DFT (r2SCAN) predicts that Ga at the bcc Mo Σ5 (310)[001] symmetric tilt GB (solute on the Mo site 2.1 Å away from the interface plane, boundary area of 0.78 nm² per solute atom) (remark: this method missed its lab check) has a ΔE_seg (bulk Mo substitutional reference, negative = exothermic segregation) of -0.15 eV.

PBEsol ΔSCF on r2SCAN+rVV10 geometries predicts that a C atom (in C3H9HfNO; bonded to 3 H and N) of the adsorbed product of the step (O)2Hf(NEtMe)2* + H2O → (O)2Hf(NEtMe)(OH)* + HNEtMe (earlier: Hf(NEtMe)4 binds at O-H and loses NEtMe as HNEtMe, then the grafted group loses NEtMe as HNEtMe to another O-H) on hydroxylated monoclinic HfO2(-111), with 2.3 terminal OH and 2.3 bridging OH per nm² (coverage 0.76 per nm²) (remark: not checked against measurements; the product may have lower forms) has a C 1s core-level shift (CLS) vs. C bonded to 3 H and N in gas-phase TEMAH, averaged over 4 such atoms of -0.19 eV.

hybrid DFT (HSE06) predicts that the N–Ge complex (N_O–Ge_In) in cubic In2O3 (lowest-energy configuration for each charge state) (remark: an unsure charge correction; not checked against measurements) has a defect relaxation volume in charge state +3 at EF = E_VBM of 4.4 Å^3 and a relaxation volume of the defect with charge +3, electron chemical potential at the CBM of 22.2 Å^3.

r2SCAN+rVV10 gives a gain peak (mostly the scissor of NH2 bonded to N and Rh) in the infrared difference spectrum (after less before, reacting groups only, field normal to the surface, 20 cm-1 line width) of the step N2H4 → NHNH2* + H* (N2H4 dissociates at a bond to H) on bare Rh(111) surface (1.0 nm² surface cell) (remark: not checked against measurements; the product may have lower forms) an IR intensity increase ΔI per cell, as one line of the same peak height of 18 km/mol.

r2SCAN+rVV10 on rev-vdW-DF2 geometries gives an ordered monolayer of the phosphonic acid C12H27O3P (R-PO(OH)2 → RPO3H* + H*, R = dodecyl, H* on a surface anion) on bare α-Al2O3(1-102) slab (remark: not checked against measurements; a small difference, which magnifies errors; at one density or more, protons moved, so the layer isn't quite the equation's product) a differential reaction energy per molecule from 2.74 to 4.11 molecules/nm² (negative = favorable) of -5.6 eV.

HSE06 ΔSCF on r2SCAN+rVV10 geometries gives a C atom (in C4H12N2Si; bonded to 3 H and N; one of 3 alike) of the adsorbed product of the step N-SiH(NMe2)2* + H → N-SiH(NMe2)(NMeCH2)* + H2 (earlier: SiH(NMe2)3 binds at N-H and loses NMe2 as HNMe2) on β-Si3N4(0001) slab terminated by 6.0 NH2 and 6.0 NH per square nanometer of surface (areal coverage of 0.67 per square nanometer) (remark: not checked against measurements; the product may have lower forms) a shift in carbon 1s binding energy from that of carbon bonded to 3 H and N in tris(dimethylamino)silane vapour of -1.01 eV.

r2SCAN+rVV10 gives the reaction Al-O-H* + SiMe3(NMe2) → Al-O-SiMe3* + HNMe2 (next cycle's ligand exchange; following O-H* + AlMe3 → O-AlMe2* + CH4 and then O-AlMe2* + H2O → O-AlMe(OH)* + CH4 and then O-AlMe(OH)* + H2O → O-Al(OH)2* + CH4; the grafted Al is bonded to one O and one OH of the surface) on α-cristobalite SiO2(101) surface with 4.9 single silanol groups/nm² (cell area 1.63 nm²) (remark: the starting surface has a lower form) a slab HOMO energy vs. vacuum before reaction of -7.56 eV, a vacuum-referenced LUMO level of the slab prior to the reaction of -1.39 eV, a slab HOMO energy vs. vacuum after reaction (any gas-phase product removed) of -7.02 eV and a slab ε_LUMO referenced to the vacuum level (after the step, any evolved gas removed) of -1.63 eV.

r2SCAN+rVV10 gives the reaction Ga-O + NH3 → Ga-NH2 + H-O of one molecule with one Ga-O bond in non-crystalline Ga2O3 (for one representative 1.84 Å Ga–O bond, attacked Ga coordinated by 4 O, leaving O by 3 Ga, at 114° and 114° to the breaking bond) (remark: barely checked against measurements; a learned potential made the glass; other bonds change too; probably about 0.2 eV too low, to judge by coupled cluster on molecules; the search is unsure in glasses with a metal; includes the molecule's move from another atom, where it may react more easily; the attacked bond doesn't fully break) an E_act with respect to the molecule's most favorable state next to the bond of 2.20 eV.

RPBE//rev-vdW-DF2 gives HCOOH* → HCOO* + H* on Ru(0001) already carrying 5.9 × 10¹⁴ CO/cm² (supercell area of 1.02 nm²) an Ea of the reverse step, with the products adsorbed apart as the reference of 1.09 eV and a change in transition-state energy from the clean surface, with both energies relative to the gas of 0.31 eV.

r2SCAN+rVV10 predicts that the reaction Sn(N2H4)2* + 4 F* → Sn vacancy + SnF4(N2H4)2(g) at a top Sn atom (originally bonded to 6 F) on (001) surface of SnF4 (1.65 nm² supercell) (remark: not checked against measurements) has a desorption energy (E_des) of the etch product of 4.77 eV.

DD-r2SCAN predicts that N on O's site next to N on O's site in cubic Sc2O3 in Ia-3 (in its lowest form at each charge) (remark: not checked against measurements) has a defect relaxation volume in charge state +1 at EF = E_VBM of 2.9 Å^3 and a relaxation volume of the defect with charge +1, electron chemical potential at the CBM of 4.2 Å^3.

hybrid DFT (HSE06) predicts that H interstitial in amorphous In-Zn-O (In:Zn = 2:1) (168-atom supercell, sample 6, EF at the CBM, referenced to ½H2) (remark: a learned potential made the glass; the activation energy is too high, to judge by measurements; corrected for the glass's own relaxation) has an E_f + Em (lowest formation energy, long-range migration barrier), q = +1 of -0.28 eV.